Computed values

MACE-MPA-0+D3(BJ) (machine-learned potential) gives orthorhombic Al₄HfO₁₀Ti (Amm2) (remark: without LO-TO splitting) a highest zone-center phonon of 859 cm⁻¹.
PET-OMat-S (machine-learned potential) gives rhombohedral Bi₂FeO₆Ru (R3) (remark: without LO-TO splitting) a highest zone-center phonon of 609 cm⁻¹.